formula	symmetry	system	theory	result
zinc-blende ZnTe	-	+2.25% biaxial (111) strain at constant perpendicular cell length	PBEsol	energy relative to the unstrained cell 9.662 meV/atom; mean in-plane stress, positive in tension 2.463 GPa
TiRuPtAl	I-4m2	-	LDA	density of states within about 0.4 eV of the Fermi level 0.366 states/eV per atom